Calculated properties

r2SCAN run on Nb-V-Rh-In compound NbV3Rh4In2 (Amm2, #38) finished: formation energy = -0.41 eV per atom
SevenNet-l3i5 (machine-learned potential) run on magnesium cadmium zinc sulfide (MgCd4Zn3S8) (Cm, #8) finished: formation energy = -0.78 eV per atom
RPA@r2SCAN run on sodium lithium rhodium sulfide (NaLi2Rh3S6) (R-3, #148) finished: formation energy = -0.97 eV per atom
LDA run on Nb4B2SnS (P-6m2, #187) (remark: doubtful: it includes the strain energy of another functional's geometry) finished: formation energy = -0.78 eV per atom
HSE06 run on Pt3S4Te2 (C2/m, #12) (remark: doubtful: it includes the strain energy of another functional's geometry) finished: formation energy = -0.39 eV per atom
r2SCAN-L run on SnPtGe (F-43m) (remark: doubtful: it includes the strain energy of another functional's geometry) finished: formation energy = -0.27 eV per atom
vdW-DF2 run on Ti5Pt4Pd (P4/mmm) (remark: doubtful: it includes the strain energy of another functional's geometry) finished: formation energy = -0.70 eV per atom
PBEsol run on cadmium zinc sulfide (CdZn2S3) (Cc, #9) finished: formation energy = -0.76 eV per atom